Computed values

[HSE06+BSE] LaFBr2 (P63/mmc), +1.5% uniaxial strain along [11-20] (remark: doubtful): lowest direct exciton binding energy = 1.044 eV, lowest dipole-allowed exciton energy = 4.146 eV, BSE refractive index at 589 nm = 1.979